* PtSnTe4 (space group P2/m, monoclinic), Te_Pt^0 center, 24-atom cell, from the pure elements: SevenNet-l3i5 (machine-learned potential) (remark: doubtful: it includes the strain energy of another functional's geometry) ΔEf 1.44 eV
* trigonal elemental selenium, O_i^0 center, 27-atom cell, from the pure elements: PBE+D3(BJ) (remark: doubtful: it includes the strain energy of another functional's geometry) ΔEf -0.25 eV
* rutile hafnium dioxide (space group P42/mnm, tetragonal), V_O^0 center, 24-atom cell, O-rich: SevenNet-0 (machine-learned potential) ΔEf 7.18 eV
* Nb2TaHfC4 (space group P4mm, tetragonal), Hf_Ta^0 center, 32-atom cell, from the pure elements: PET-MAD-S 1.6 (machine-learned potential) ΔEf -0.94 eV
* Nb2TaHf3C6 (space group P-3m1, trigonal), V_Hf^0 center (site 1 of 2), 36-atom cell, from the pure elements: DFT-PBE ΔEf 6.41 eV
* TiZrHfGeO8 (space group I-4, tetragonal), Li_i^0 center, 24-atom cell, from the pure elements: DFT-PBEsol ΔEf 0.53 eV
* Zr2CS MAX phase (space group P63/mmc), neutral S vacancy, 32-atom cell, from the pure elements: DFT (LDA) (remark: doubtful: it includes the strain energy of another functional's geometry) ΔEf 4.93 eV
* trilithium nitride (space group P6/mmm, hexagonal), Li_i^0 center, 32-atom cell, Li-rich: DFT-PBEsol ΔEf 0.87 eV